Computed values

ωB97M-V//ωB97X-D3(BJ) gives the gas-phase ion-pair formation e⁻ + Sn(SiH3)2 → Sn(SiH3)⁺ + SiH3⁻ + e⁻ (remark: not checked against measurements) a thermodynamic threshold (T = 0 K) of 7.89 eV.

B2GP-PLYP-D3(BJ)//ωB97X-D3(BJ) gives the electron-attachment-induced cleavage of vapor-phase CH2FI into neutral CH2I and the atomic fluorine anion (remark: not checked against measurements) a thermodynamic threshold (T = 0 K) of 1.17 eV.

r²SCAN-D4//ωB97X-D3(BJ) predicts that the gas-phase dissociative electron attachment e⁻ + InCl2(dmae) → InCl2⁻ + dmae (dmae: 2-dimethylaminoethoxo) (remark: not checked against measurements) has a thermodynamic threshold (T = 0 K) of 0.37 eV.

PBE0-D3(BJ)//ωB97X-D3(BJ) gives the gas-phase ion-pair formation e⁻ + Nb(O)Me3 → Nb(O)Me2⁺ + CH3⁻ + e⁻ (remark: not checked against measurements) a thermodynamic threshold (T = 0 K) of 10.44 eV.

PBE0-D3(BJ)//ωB97X-D3(BJ) predicts that the electron-impact fragmentation of RuBr(CO)2 gas into the cation Ru(CO)2⁺ and the atomic anion Br⁻ (remark: not checked against measurements) has a thermodynamic threshold (T = 0 K) of 7.69 eV.

B2GP-PLYP-D3(BJ)//ωB97X-D3(BJ) gives the gas-phase dissociative ionization e⁻ + GaMe2Cl → GaMeCl + CH3⁺ + 2 e⁻ (remark: not checked against measurements) a thermodynamic threshold (T = 0 K) of 12.93 eV.

ωB97M-V//ωB97X-D3(BJ) predicts that the gas-phase dipolar dissociation e⁻ + Ba(OH) → Ba⁺ + OH⁻ + e⁻ (remark: not checked against measurements) has a thermodynamic threshold (T = 0 K) of 7.94 eV.

PBE0-D3(BJ)//ωB97X-D3(BJ) gives the electron-induced loss of a singly charged fluorine cation from gas-phase C6F12O leaving neutral CF3CFC(O)CF(CF3)2 and 2 free electrons (parent molecule: perfluoro(2-methyl-3-pentanone)) a thermodynamic threshold (T = 0 K) of 21.73 eV.

ωB97M-V//ωB97X-D3(BJ) gives the gas-phase ion-pair formation e⁻ + GaH3 → GaH2⁺ + H⁻ + e⁻ (remark: not checked against measurements) a thermodynamic threshold (T = 0 K) of 9.60 eV.

B2GP-PLYP-D3(BJ)//ωB97X-D3(BJ) gives the gas-phase dissociative electron attachment e⁻ + Hf(NMe2)3(OiPr) → Hf(NMe2)3 + OiPr⁻ (remark: not checked against measurements) a thermodynamic threshold (T = 0 K) of 3.71 eV.

PBE0-D3(BJ)//ωB97X-D3(BJ) predicts that the gas-phase dissociative ionization e⁻ + CuCl(vtms) → Cu(vtms) + Cl⁺ + 2 e⁻ (vtms: vinyltrimethylsilane) (remark: not checked against measurements) has a thermodynamic threshold (T = 0 K) of 18.07 eV.

B2GP-PLYP-D3(BJ)//ωB97X-D3(BJ) gives the electron-attachment-induced cleavage of vapor-phase N2O into neutral N2 and the atomic oxygen anion (parent molecule: nitrous oxide) (remark: not checked against measurements) a thermodynamic threshold (T = 0 K) of 0.33 eV.